Relaxed structures from a DFT study of an O dangling bond (backed by one Ge) near the interface of GeO2 on Ge(110)

They can include metastable forms and reference structures, such as a clean host or a free molecule. Learned potentials proposed many of the starting structures, and made any amorphous part.

A periodic cell (Ge127H3O71, net moment 1 μB), relaxed in r2SCAN:
201
Lattice="11.3532 0 0 0 12.0419 0 -0.2367 0.3268 27.2834" pbc="T T T"
Ge 2.769 2.103 0.679
Ge 8.453 6.12 0.72
Ge 1.328 0.131 0.85
Ge 2.609 6.167 0.753
Ge 2.644 10.072 0.79
Ge 8.383 10.116 0.781
Ge 7.067 0.12 0.904
Ge 8.637 1.951 0.934
Ge 7.234 3.979 0.864
Ge 1.318 4.071 0.882
Ge 1.173 8.133 1.023
Ge 7.044 8.107 1.021
Ge 4.238 2.111 2.698
Ge 4.22 6.098 2.707
Ge 5.573 0.062 2.825
Ge 5.7 4.093 2.808
Ge 9.856 6.098 2.804
Ge 4.152 10.093 2.8
Ge 9.799 10.136 2.82
Ge -0.024 0.039 2.903
Ge 9.979 2.08 2.939
Ge 11.325 4.119 2.927
Ge 5.616 8.108 2.977
Ge 11.209 8.134 3.026
Ge 2.799 2.092 4.745
Ge 7 0.08 4.838
Ge 2.82 6.095 4.783
Ge 8.447 6.094 4.842
Ge 1.4 0.059 4.878
Ge 8.446 2.081 4.854
Ge 1.397 4.104 4.892
Ge 7.028 4.093 4.867
Ge 1.374 8.092 4.924
Ge 2.794 10.093 4.852
Ge 8.429 10.132 4.852
Ge 7.034 8.104 4.96
Ge 4.181 2.087 6.798
Ge 4.207 6.104 6.832
Ge 9.874 10.111 6.844
Ge 5.604 0.086 6.85
Ge 9.877 2.083 6.852
Ge -0.053 4.095 6.875
Ge 5.612 4.088 6.863
Ge 9.872 6.093 6.864
Ge 11.292 8.098 6.901
Ge 4.208 10.102 6.861
Ge -0.054 12.119 6.862
Ge 5.628 8.101 6.96
Ge 2.757 2.088 8.813
Ge 2.781 6.103 8.843
Ge 7.044 12.119 8.838
Ge 8.464 2.084 8.854
Ge 1.352 4.107 8.885
Ge 7.039 4.086 8.862
Ge 8.462 6.09 8.895
Ge 1.348 8.093 8.9
Ge 2.766 10.105 8.859
Ge 8.455 10.105 8.857
Ge 1.347 12.114 8.876
Ge 7.046 8.088 8.966
Ge 4.196 2.081 10.799
Ge 5.609 4.086 10.849
Ge 4.228 10.089 10.845
Ge 5.614 12.116 10.824
Ge 9.889 2.116 10.851
Ge -0.067 4.121 10.894
Ge 4.193 6.086 10.864
Ge -0.078 8.095 10.896
Ge 9.867 10.095 10.86
Ge -0.075 12.114 10.883
Ge 9.822 6.097 10.958
Ge 5.627 8.084 10.993
Ge 7.136 12.129 12.737
Ge 2.762 2.069 12.782
Ge 8.456 2.125 12.824
Ge 2.831 10.092 12.832
Ge 1.408 12.067 12.845
Ge 1.337 4.064 12.902
Ge 6.927 4.084 12.91
Ge 2.754 6.084 12.859
Ge 1.394 8.113 12.872
Ge 8.459 10.068 12.864
Ge 8.362 6.091 12.994
Ge 6.973 8.12 13.094
Ge 5.909 0.368 14.788
Ge 9.873 1.946 14.81
Ge 4.142 2.043 14.784
Ge -0.059 8.068 14.837
Ge 9.863 10.035 14.846
Ge -0.079 11.997 14.775
Ge 11.193 4.003 14.87
Ge 5.427 4.139 14.905
Ge 9.903 6.069 14.929
Ge 4.085 6.213 14.922
Ge 5.531 8.151 15.211
Ge 4.881 10.454 15.707
O 3.146 10.818 15.841
O 2.989 1.686 16.109
O 6.729 4.102 16.12
H 8.969 10.059 16.089
O 6.919 0.79 16.192
O 2.975 6.208 16.317
O 0.825 4.11 16.354
O 0.812 8.165 16.394
O 0.741 11.892 16.359
O 9.146 6.342 16.528
Ge 8.496 1.332 16.71
Ge 2.424 12.175 16.696
O 6.156 7.863 16.898
Ge 2.044 7.325 17.277
O 5.556 10.57 17.353
O -0.143 1.93 17.784
Ge 6.965 3.781 17.819
O 9.212 12.131 17.777
O 8.214 2.585 17.913
Ge 0.284 3.602 17.936
O 2.989 8.586 18.034
Ge 9.209 5.837 18.198
Ge 6.094 9.124 18.158
O 2.783 12.191 18.396
O 5.511 3.196 18.598
O 10.352 4.586 18.566
O 7.606 5.218 18.575
O 1.352 6.384 18.572
Ge 10.447 0.742 18.832
O 7.714 9.245 18.806
O 1.636 3.627 19.023
O 9.544 7.162 19.3
O 3.897 5.31 19.443
O 0.173 11.522 19.375
Ge 2.152 5.19 19.583
O 5.122 9.024 19.616
Ge 3.398 8.878 19.721
Ge 1.861 11.709 19.8
Ge 4.846 3.958 20.022
Ge 8.295 8.144 20.032
O 9.941 1.665 20.212
O 2.491 10.201 20.397
O 6.957 7.12 20.477
O 3.133 7.608 20.877
O 3.701 3.087 20.988
O 6.208 4.36 21.028
O 1.979 0.851 21.072
O 1.545 5.395 21.203
O 7.554 0.699 21.325
O 8.784 9.019 21.472
O 4.701 0.511 21.627
Ge 9.023 1.577 21.668
Ge 6.704 5.896 21.663
Ge 3.358 1.602 21.824
Ge 1.973 6.902 21.961
O 8.676 3.206 22.112
O 0.54 7.878 22.163
O 6.273 10.395 22.217
Ge 6.248 12.147 22.317
O 5.335 6.487 22.591
O 8.093 5.732 22.722
Ge 7.707 9.543 22.769
O 10.029 0.969 22.955
O -0.007 10.511 22.991
O 2.866 1.894 23.477
Ge 8.624 4.247 23.493
O 2.675 6.473 23.504
Ge 0.227 8.89 23.546
O 8.532 10.749 23.7
O 7.212 8.261 23.823
Ge 10.103 11.482 23.754
O 6.395 0.774 23.932
Ge 5.73 7.361 24.037
O 10.202 4.512 24.191
O 4.564 3.89 24.342
O 10.126 8.357 24.402
O 4.43 8.422 24.562
O 7.442 3.748 24.689
O 1.556 8.736 24.704
Ge 3.061 3.081 24.75
O 1.758 4.259 24.823
Ge 2.033 7.05 25.011
H 3.985 12.275 24.962
O 0.205 2.134 25.172
Ge 0.076 3.89 25.264
Ge 5.936 4.462 25.251
O 6.096 6.198 25.279
Ge 5.451 12.197 25.292
O 10.508 11.619 25.437
O 0.44 6.372 25.477
O 5.984 10.531 25.585
Ge 10.43 7.441 25.869
Ge 4.749 9.367 26.012
O 3.23 2.283 26.307
Ge 10.858 1.036 26.36
O 9.058 6.527 26.408
O 3.079 6.749 26.374
O 3.365 10.28 26.561
O 5.908 0.994 26.751
O 9.324 1.825 26.753
H 9.027 10.405 26.824
O 5.709 4.062 26.927
O 11.102 4.23 26.964
O 10.912 8.533 27.148
O 5.386 8.3 27.215

A periodic cell (Ge127H3O71, net moment 1 μB), relaxed in r2SCAN:
201
Lattice="11.3532 0 0 0 12.0419 0 -0.2367 0.3268 27.2834" pbc="T T T"
Ge 2.767 2.138 0.677
Ge 2.615 6.197 0.734
Ge 8.483 6.152 0.672
Ge 1.323 0.167 0.836
Ge 7.249 4.012 0.841
Ge 2.644 10.108 0.794
Ge 8.382 10.142 0.784
Ge 7.068 0.145 0.934
Ge 8.636 1.976 0.944
Ge 1.313 4.106 0.873
Ge 7.056 8.123 1.022
Ge 1.173 8.164 0.99
Ge 4.24 2.121 2.698
Ge 4.217 6.1 2.7
Ge 5.708 4.102 2.795
Ge 9.856 6.101 2.789
Ge 4.153 10.095 2.807
Ge 9.798 10.141 2.822
Ge -0.024 0.045 2.897
Ge 5.571 0.067 2.856
Ge 11.324 4.122 2.928
Ge 9.977 2.083 2.95
Ge 5.619 8.104 2.976
Ge 11.211 8.136 3.004
Ge 2.803 2.08 4.751
Ge 2.814 6.08 4.778
Ge 8.447 6.079 4.84
Ge 6.992 0.064 4.88
Ge 8.439 2.066 4.867
Ge 1.392 4.088 4.902
Ge 7.023 4.081 4.868
Ge 1.367 8.077 4.914
Ge 2.793 10.078 4.857
Ge 8.425 10.116 4.858
Ge 1.4 12.088 4.875
Ge 7.028 8.086 4.965
Ge 4.176 2.054 6.815
Ge 4.192 6.065 6.832
Ge 9.868 10.078 6.848
Ge 9.864 2.046 6.869
Ge -0.06 4.054 6.894
Ge 5.604 4.058 6.87
Ge 9.867 6.056 6.872
Ge 11.287 8.063 6.899
Ge 4.2 10.066 6.874
Ge -0.059 12.088 6.86
Ge 5.597 12.093 6.91
Ge 5.618 8.061 6.964
Ge 2.757 2.031 8.836
Ge 2.765 6.037 8.845
Ge 8.442 2.035 8.871
Ge 1.33 4.039 8.922
Ge 7.024 4.036 8.88
Ge 8.458 6.031 8.911
Ge 1.34 8.035 8.901
Ge 2.755 10.055 8.863
Ge 8.445 10.057 8.861
Ge 1.334 12.066 8.877
Ge 7.029 12.065 8.927
Ge 7.041 8.038 8.965
Ge 4.206 1.997 10.823
Ge 4.191 6.011 10.849
Ge 4.213 10.029 10.836
Ge 9.823 2.029 10.889
Ge 5.611 4.009 10.885
Ge 11.251 8.019 10.892
Ge 9.854 10.024 10.857
Ge 11.234 12.062 10.866
Ge -0.081 4.018 10.958
Ge 9.811 6.014 10.991
Ge 5.605 8.017 10.973
Ge 5.627 12.033 10.97
Ge 2.821 1.969 12.828
Ge 2.756 6.032 12.832
Ge 2.739 10.056 12.764
Ge 1.353 12.044 12.816
Ge 8.404 1.984 12.898
Ge 1.352 8.027 12.865
Ge 8.451 9.972 12.859
Ge 1.386 3.987 12.95
Ge 6.917 3.969 12.967
Ge 8.333 6.001 13.029
Ge 7.056 11.966 13.02
Ge 6.947 8.043 13.06
Ge 9.932 1.9 14.797
Ge 9.849 9.949 14.838
Ge 4.121 10.205 14.773
Ge -0.106 11.914 14.768
Ge 4.178 1.773 14.893
Ge -0.126 3.962 14.908
Ge 4.08 6.08 14.887
Ge -0.062 8 14.858
Ge 5.399 3.977 14.956
Ge 9.891 6.003 14.955
Ge 5.433 8.132 15.099
Ge 5.966 12.013 15.337
O 2.802 1.578 16.023
O 6.895 1.311 16.095
H 8.974 10.011 16.093
O 6.57 4.357 16.233
O 2.923 6.093 16.241
O 3.198 10.685 16.21
O 0.753 4.137 16.449
O 0.868 8.14 16.378
O 0.66 11.76 16.384
O 9.137 6.24 16.559
Ge 8.541 1.45 16.703
O 6.078 8.141 16.766
O 6.236 10.944 16.793
Ge 2.322 12.106 16.758
Ge 2.076 7.24 17.241
O 11.181 1.935 17.817
O 8.383 2.828 17.784
Ge 6.98 3.849 17.844
Ge 6.187 9.546 17.838
O 9.093 12.214 17.826
Ge 0.219 3.616 18.03
O 3.134 8.416 17.958
Ge 9.196 5.853 18.261
O 2.659 0.273 18.445
O 1.368 6.353 18.558
O 5.639 3.101 18.69
O 10.375 4.668 18.732
O 7.587 5.268 18.669
O 7.723 9.387 18.671
Ge 10.374 0.771 18.866
O 1.573 3.616 19.125
O 5.076 9.685 19.206
O 3.927 5.233 19.331
O 9.455 7.258 19.274
O 0.079 11.55 19.436
Ge 2.188 5.178 19.573
Ge 3.504 9.004 19.562
Ge 1.777 11.727 19.834
Ge 8.181 8.266 19.926
Ge 4.875 3.933 20.025
O 9.874 1.74 20.211
O 2.386 10.156 20.248
O 6.812 7.296 20.434
O 3.444 7.775 20.82
O 3.708 3.067 20.972
O 1.951 0.815 21.148
O 6.175 4.449 21.056
O 1.757 5.549 21.21
O 7.524 0.757 21.356
O 8.723 9.11 21.371
Ge 6.686 6.013 21.602
O 4.676 0.505 21.669
Ge 8.995 1.636 21.691
Ge 3.341 1.606 21.843
Ge 2.235 7.079 21.893
O 8.668 3.274 22.099
O 0.793 8.057 22.075
O 6.262 10.431 22.25
Ge 6.234 12.181 22.354
O 8.125 5.835 22.602
O 5.359 6.558 22.611
Ge 7.725 9.589 22.739
O 10.037 1.021 22.942
O 0.049 10.585 22.98
Ge 8.628 4.368 23.434
O 2.868 1.936 23.491
O 2.794 6.584 23.483
Ge 0.333 8.956 23.494
O 8.572 10.784 23.664
Ge 10.134 11.53 23.734
O 7.264 8.31 23.817
O 6.396 0.818 23.964
Ge 5.767 7.438 24.046
O 10.202 4.607 24.157
O 4.564 3.953 24.332
O 10.211 8.37 24.294
O 7.447 3.867 24.628
O 4.475 8.511 24.563
Ge 3.065 3.141 24.744
O 1.601 8.785 24.718
O 1.765 4.323 24.783
Ge 2.079 7.091 24.981
H 3.988 12.311 24.987
O 0.185 2.217 25.156
Ge 0.076 3.979 25.235
Ge 5.939 4.538 25.228
O 6.103 6.274 25.295
Ge 5.453 12.247 25.329
O 0.478 6.411 25.433
O 10.522 11.68 25.419
O 6.011 10.591 25.634
Ge 10.467 7.492 25.798
Ge 4.77 9.424 26.035
Ge 10.86 1.102 26.34
O 3.227 2.345 26.302
O 9.082 6.599 26.354
O 3.101 6.766 26.36
O 3.379 10.331 26.574
O 5.889 1.038 26.797
O 9.317 1.856 26.759
H 9.027 10.441 26.827
O 5.734 4.095 26.896
O 11.104 4.298 26.942
O 10.937 8.582 27.086
O 5.381 8.339 27.234

A periodic cell (Ge127H3O71, charge +1), relaxed in r2SCAN:
201
Lattice="11.3532 0 0 0 12.0419 0 -0.2367 0.3268 27.2834" pbc="T T T"
Ge 2.772 2.101 0.67
Ge 8.456 6.121 0.716
Ge 1.332 0.131 0.847
Ge 2.61 6.167 0.753
Ge 2.646 10.073 0.795
Ge 8.386 10.117 0.777
Ge 7.069 0.119 0.9
Ge 8.636 1.951 0.936
Ge 7.237 3.981 0.855
Ge 1.321 4.069 0.876
Ge 1.177 8.133 1.026
Ge 7.049 8.108 1.02
Ge 4.241 2.114 2.691
Ge 4.225 6.099 2.703
Ge 5.574 0.064 2.825
Ge 5.704 4.093 2.802
Ge 9.861 6.098 2.802
Ge 4.156 10.094 2.809
Ge 9.803 10.138 2.817
Ge -0.02 0.04 2.9
Ge 9.982 2.08 2.939
Ge -0.025 4.119 2.922
Ge 5.62 8.109 2.977
Ge 11.21 8.135 3.027
Ge 2.804 2.096 4.739
Ge 7.001 0.081 4.837
Ge 2.825 6.096 4.778
Ge 8.45 6.096 4.838
Ge 8.431 10.134 4.848
Ge 1.404 0.064 4.876
Ge 8.449 2.081 4.854
Ge 1.399 4.107 4.888
Ge 7.032 4.095 4.863
Ge 1.378 8.094 4.924
Ge 2.793 10.097 4.864
Ge 7.039 8.106 4.96
Ge 4.186 2.092 6.791
Ge 4.211 6.107 6.827
Ge 9.874 10.115 6.842
Ge 5.609 0.093 6.853
Ge 9.878 2.088 6.854
Ge -0.053 4.098 6.871
Ge 5.618 4.091 6.859
Ge 9.871 6.095 6.863
Ge 11.289 8.1 6.893
Ge 4.219 10.105 6.877
Ge -0.054 12.122 6.855
Ge 5.635 8.101 6.961
Ge 2.762 2.099 8.805
Ge 2.785 6.102 8.835
Ge 7.046 12.123 8.84
Ge 8.466 2.087 8.855
Ge 1.352 4.112 8.879
Ge 7.04 4.091 8.863
Ge 8.465 6.094 8.896
Ge 1.347 8.09 8.896
Ge 2.746 10.111 8.868
Ge 8.455 10.106 8.854
Ge 1.348 12.132 8.873
Ge 7.046 8.092 8.972
Ge 4.194 2.097 10.792
Ge 5.628 12.15 10.837
Ge 9.877 2.139 10.863
Ge -0.054 4.122 10.894
Ge 5.618 4.092 10.855
Ge 4.188 6.085 10.858
Ge 11.257 8.094 10.874
Ge 4.273 10.099 10.864
Ge 9.857 10.098 10.866
Ge 11.254 12.124 10.855
Ge 9.818 6.084 10.963
Ge 5.641 8.061 11.014
Ge 2.579 10.116 12.579
Ge 7.145 12.14 12.749
Ge 2.788 2.097 12.789
Ge 8.461 2.136 12.846
Ge 1.334 4.071 12.912
Ge 6.921 4.084 12.925
Ge 2.777 6.072 12.866
Ge 1.351 8.061 12.896
Ge 8.451 10.068 12.866
Ge 1.347 12.156 12.865
Ge 8.375 6.077 13.007
Ge 6.991 8.105 13.106
Ge 5.924 0.36 14.803
Ge 4.148 2.03 14.807
Ge 9.855 1.97 14.85
Ge -0.125 12.005 14.804
Ge 11.209 4.004 14.892
Ge 5.431 4.125 14.931
Ge 9.904 6.059 14.95
Ge 4.085 6.201 14.946
Ge -0.086 8.077 14.876
Ge 9.835 10.037 14.856
Ge 5.542 8.13 15.209
Ge 4.896 10.437 15.697
O 3.152 10.809 15.718
O 2.969 1.651 16.097
O 6.744 4.061 16.128
H 8.944 10.064 16.1
O 6.939 0.741 16.209
O 2.954 6.221 16.314
O 0.854 4.093 16.361
O 0.816 8.188 16.404
O 0.741 11.848 16.351
O 9.131 6.353 16.53
Ge 2.429 12.121 16.663
Ge 8.491 1.327 16.752
O 6.163 7.857 16.89
Ge 2.035 7.332 17.297
O 5.519 10.546 17.354
O -0.131 1.918 17.779
Ge 6.956 3.774 17.842
O 9.233 12.12 17.785
Ge 0.292 3.59 17.942
O 8.18 2.554 17.967
O 2.983 8.592 18.045
Ge 9.204 5.837 18.201
Ge 6.092 9.11 18.163
O 2.819 12.086 18.352
O 10.334 4.565 18.529
O 5.482 3.214 18.594
O 7.6 5.221 18.57
O 1.332 6.377 18.571
Ge 10.47 0.731 18.843
O 7.717 9.238 18.791
O 1.63 3.628 19.042
O 9.55 7.161 19.297
O 3.881 5.324 19.441
O 0.203 11.508 19.358
Ge 2.139 5.196 19.599
O 5.128 8.999 19.62
Ge 3.402 8.871 19.736
Ge 1.891 11.692 19.786
Ge 4.835 3.977 20.029
Ge 8.302 8.148 20.031
O 9.969 1.652 20.222
O 2.516 10.201 20.423
O 6.967 7.121 20.471
O 3.122 7.593 20.874
O 2.003 0.872 21.018
O 3.696 3.116 21.008
O 6.213 4.371 21.014
O 1.523 5.401 21.213
O 7.565 0.705 21.323
O 8.785 9.031 21.464
O 4.715 0.533 21.61
Ge 9.033 1.582 21.671
Ge 6.709 5.902 21.663
Ge 3.365 1.613 21.817
Ge 1.964 6.904 21.973
O 8.691 3.217 22.098
O 0.54 7.891 22.172
O 6.272 10.404 22.209
Ge 6.254 12.157 22.312
O 5.335 6.493 22.584
O 8.098 5.737 22.72
Ge 7.704 9.55 22.764
O 10.026 0.98 22.971
O -0.005 10.523 22.998
O 2.86 1.887 23.469
Ge 8.63 4.249 23.486
O 2.677 6.478 23.511
Ge 0.231 8.903 23.555
O 8.53 10.752 23.698
O 7.21 8.265 23.815
Ge 10.099 11.488 23.758
O 6.395 0.776 23.931
Ge 5.731 7.362 24.033
O 10.204 4.514 24.192
O 4.565 3.881 24.336
O 10.13 8.369 24.412
O 4.431 8.422 24.566
Ge 3.06 3.076 24.742
O 7.444 3.745 24.677
O 1.561 8.746 24.714
O 1.76 4.256 24.822
Ge 2.038 7.06 25.017
H 3.986 12.269 24.962
O 0.209 2.131 25.176
Ge 5.939 4.459 25.24
Ge 0.078 3.887 25.261
O 6.097 6.196 25.272
Ge 5.454 12.195 25.289
O 10.499 11.617 25.444
O 0.447 6.379 25.485
O 5.99 10.53 25.591
Ge 10.436 7.446 25.872
Ge 4.755 9.367 26.015
O 3.233 2.28 26.302
Ge 10.857 1.034 26.36
O 9.064 6.529 26.41
O 3.084 6.756 26.381
O 3.375 10.281 26.575
O 5.908 0.992 26.751
O 9.328 1.827 26.761
H 9.035 10.407 26.824
O 5.715 4.061 26.919
O 11.105 4.23 26.962
O 5.388 8.299 27.222
O 10.911 8.532 27.161

A periodic cell (Ge127H3O71, charge +1), relaxed in r2SCAN:
201
Lattice="11.3532 0 0 0 12.0419 0 -0.2367 0.3268 27.2834" pbc="T T T"
Ge 2.77 2.138 0.671
Ge 2.616 6.198 0.726
Ge 8.485 6.152 0.66
Ge 1.326 0.171 0.829
Ge 7.25 4.013 0.835
Ge 2.642 10.109 0.786
Ge 8.386 10.142 0.772
Ge 7.072 0.147 0.924
Ge 8.641 1.978 0.94
Ge 1.314 4.108 0.866
Ge 7.057 8.127 1.014
Ge 1.172 8.165 0.983
Ge 4.247 2.124 2.689
Ge 4.22 6.104 2.691
Ge 5.574 0.065 2.847
Ge 5.713 4.103 2.79
Ge 9.858 6.106 2.783
Ge 4.154 10.097 2.8
Ge 9.8 10.143 2.812
Ge -0.019 0.044 2.888
Ge 9.981 2.086 2.947
Ge -0.024 4.122 2.923
Ge 5.624 8.104 2.971
Ge 11.215 8.136 3.001
Ge 2.811 2.08 4.739
Ge 2.821 6.081 4.769
Ge 8.452 6.079 4.833
Ge 8.429 10.116 4.849
Ge 6.993 0.068 4.87
Ge 8.444 2.066 4.86
Ge 1.396 4.093 4.896
Ge 7.026 4.085 4.862
Ge 1.371 8.081 4.91
Ge 2.8 10.076 4.852
Ge 1.405 12.094 4.867
Ge 7.028 8.093 4.96
Ge 4.182 2.062 6.807
Ge 4.195 6.069 6.826
Ge 9.871 10.084 6.838
Ge 9.867 2.051 6.862
Ge -0.056 4.054 6.887
Ge 5.611 4.06 6.864
Ge 9.869 6.065 6.868
Ge -0.06 8.065 6.897
Ge 4.202 10.074 6.875
Ge -0.052 12.088 6.851
Ge 5.603 12.092 6.904
Ge 5.622 8.059 6.963
Ge 2.761 2.032 8.822
Ge 2.769 6.038 8.838
Ge 8.446 2.037 8.864
Ge 1.332 4.047 8.915
Ge 7.028 4.044 8.878
Ge 8.464 6.034 8.908
Ge 1.346 8.041 8.898
Ge 2.762 10.056 8.871
Ge 8.45 10.059 8.851
Ge 1.339 12.072 8.868
Ge 7.03 12.072 8.927
Ge 7.041 8.049 8.968
Ge 4.203 2.008 10.815
Ge 4.191 6.019 10.843
Ge 9.863 10.025 10.844
Ge 9.827 2.037 10.883
Ge 5.613 4.015 10.879
Ge -0.086 8.021 10.897
Ge 4.213 10.043 10.853
Ge 11.235 12.062 10.853
Ge -0.077 4.019 10.952
Ge 9.817 6.028 10.995
Ge 5.608 8.022 10.976
Ge 5.631 12.039 10.969
Ge 2.795 1.972 12.798
Ge 2.76 6.036 12.823
Ge 8.47 9.974 12.848
Ge 2.75 10.071 12.795
Ge 1.332 12.053 12.813
Ge 8.419 1.988 12.895
Ge 1.355 8.042 12.883
Ge 1.37 4.008 12.961
Ge 6.924 3.977 12.955
Ge 8.346 6.002 13.037
Ge 7.071 11.976 13.014
Ge 6.956 8.056 13.055
Ge 4.163 1.778 14.843
Ge 9.91 1.907 14.817
Ge 9.85 9.954 14.839
Ge 4.103 10.262 14.829
Ge -0.117 11.925 14.776
Ge 5.419 3.981 14.947
Ge 11.221 3.958 14.928
Ge 4.067 6.104 14.883
Ge -0.055 8.005 14.879
Ge 9.893 6.012 14.976
Ge 5.456 8.156 15.097
Ge 6.025 11.943 15.336
O 2.844 1.542 16.014
O 6.855 1.306 16.082
H 8.969 10.009 16.09
O 6.574 4.354 16.229
O 2.884 6.09 16.204
O 3.171 10.656 16.278
O 0.877 8.16 16.393
O 0.656 11.775 16.383
O 0.75 4.124 16.463
O 9.139 6.245 16.573
Ge 8.503 1.444 16.719
O 6.096 8.14 16.758
O 6.338 10.92 16.801
Ge 2.313 12.106 16.787
Ge 2.07 7.228 17.249
O 11.156 1.926 17.811
O 8.344 2.817 17.799
O 9.073 12.208 17.827
Ge 6.957 3.859 17.857
Ge 6.225 9.528 17.855
Ge 0.203 3.602 18.044
O 3.178 8.357 17.959
Ge 9.19 5.849 18.278
O 2.631 0.322 18.465
O 1.343 6.33 18.545
O 5.607 3.113 18.681
O 10.349 4.643 18.735
O 7.571 5.28 18.666
O 7.751 9.36 18.69
Ge 10.357 0.763 18.87
O 1.55 3.605 19.145
O 5.083 9.693 19.189
O 3.901 5.23 19.335
O 9.467 7.237 19.305
O 0.067 11.541 19.431
Ge 2.164 5.172 19.583
Ge 3.518 8.992 19.553
Ge 1.763 11.723 19.844
Ge 4.85 3.932 20.032
Ge 8.198 8.249 19.96
O 9.867 1.736 20.213
O 2.377 10.14 20.2
O 6.813 7.292 20.447
O 3.457 7.779 20.824
O 3.688 3.054 20.973
O 6.16 4.447 21.05
O 1.942 0.787 21.173
O 1.739 5.564 21.214
O 7.522 0.747 21.351
O 8.735 9.099 21.399
Ge 6.677 6.005 21.61
O 4.674 0.496 21.665
Ge 8.987 1.633 21.695
Ge 3.335 1.592 21.849
Ge 2.238 7.09 21.893
O 8.653 3.271 22.099
O 0.804 8.079 22.071
O 6.266 10.421 22.253
Ge 6.232 12.172 22.35
O 8.117 5.83 22.605
O 5.354 6.551 22.621
Ge 7.727 9.584 22.759
O 10.027 1.025 22.949
O 0.048 10.594 22.982
Ge 8.626 4.363 23.436
O 2.868 1.927 23.497
O 2.793 6.586 23.481
Ge 0.335 8.966 23.494
O 8.569 10.784 23.681
Ge 10.131 11.533 23.738
O 7.263 8.306 23.836
O 6.395 0.815 23.958
Ge 5.766 7.433 24.054
O 10.204 4.607 24.152
O 4.568 3.948 24.329
O 10.214 8.371 24.289
O 7.452 3.867 24.64
O 4.473 8.509 24.566
Ge 3.067 3.14 24.741
O 1.597 8.788 24.724
O 1.769 4.324 24.785
Ge 2.079 7.095 24.979
H 3.989 12.31 24.99
O 0.191 2.219 25.151
Ge 0.079 3.981 25.228
Ge 5.94 4.533 25.229
O 6.096 6.27 25.306
Ge 5.455 12.248 25.324
O 0.48 6.41 25.436
O 10.523 11.681 25.424
O 6.012 10.592 25.64
Ge 10.469 7.492 25.791
Ge 4.769 9.427 26.032
Ge 10.863 1.106 26.333
O 3.23 2.346 26.302
O 9.083 6.598 26.347
O 3.102 6.771 26.358
O 3.379 10.335 26.571
O 5.895 1.043 26.792
O 9.322 1.861 26.758
H 9.035 10.446 26.818
O 5.733 4.088 26.898
O 11.106 4.295 26.939
O 10.93 8.576 27.089
O 5.374 8.346 27.241
